{"formula": "hexagonal Hf4GaC2Bi", "sg": "P-6m2", "xc": "r²SCAN", "theoretical band gap E_g [eV]": 0.0}
{"formula": "orthorhombic Li2TlCuCl4", "sg": "Cmcm", "xc": "r²SCAN", "m_e*[100] [m_0]": 0.39, "m_e* along c [m_0]": 1.5, "m_e*[010] [m_0]": 6.2}
{"formula": "rhombohedral Rh2AuSn4", "sg": "R-3m", "xc": "r²SCAN", "volume [A^3/atom]": 21}
{"formula": "tetragonal TaAuAl2", "sg": "P4/mmm", "xc": "r²SCAN", "spectral reflectance R(λ) at 450 nm [%]": 47, "spectral reflectance R(λ) at 550 nm [%]": 43, "spectral reflectance R(λ) at 633 nm [%]": 44, "spectral reflectance R(λ) at 650 nm [%]": 44}
{"formula": "rhombohedral CuSc2SeS3", "sg": "R-3m", "xc": "r²SCAN", "real relative permittivity (n² − k²) at 633 nm": 4.8, "imaginary permittivity ε″ at 633 nm": 1.2}
{"formula": "SrS2O7", "sg": "P-1", "xc": "r²SCAN", "C24 [GPa]": -8.4, "C25 [GPa]": 4.7, "C26 [GPa]": -6.1, "C34 [GPa]": -6.5, "C35 [GPa]": -0.9, "C36 [GPa]": -9.9}
{"formula": "monoclinic CsGeAsTe3", "sg": "P21/m", "xc": "r²SCAN+rVV10", "Bader partial charge averaged over Cs sites [e]": 0.76, "Bader partial charge averaged over Ge sites [e]": 0.30, "Bader partial charge averaged over As sites [e]": 0.31, "Bader partial charge averaged over Te sites [e]": -0.46}
{"formula": "rhombohedral Ba2MnMoO6", "sg": "R-3m", "xc": "HSE06", "theoretical band gap E_g [eV]": 1.9}